Simulation summary

When the V_O + 2F defect close to the GeO2/Ge(001) interface (0.4 Å from interface 1 on the amorphous GeO2 side) is calculated with HISS (remark: one site in one model; shallow levels aren't counted), the q for all EF within the Ge band gap is 0.00 e.